Simulation summary

Compound	Space group	Functional	Formation energy [eV/atom]
Ba2AgO4	I4/mmm	r2SCANh	-1.71
YFe3IrAs12	R-3	DFT (r2SCAN)	-0.38